DFT results

Formula	Symmetry	Theory	Formation energy [eV per atom]
barium iron niobate	Fm-3m, cubic	r2SCAN meta-GGA	-2.9